First-principles data

BN (F-43m), substitutional Nb impurity at the B site
functional: DFT-HSE06
shortest Nb–N separation, defect charge +2: 1.83 Å
displacement of Nb from the lattice site in charge state +2: 0.04 Å
shortest Nb–N separation, defect charge +1: 1.87 Å
displacement of Nb from the lattice site in charge state +1: 0.03 Å
shortest Nb–N separation, defect charge 0: 1.90 Å
displacement of Nb from the lattice site in charge state 0: 0.02 Å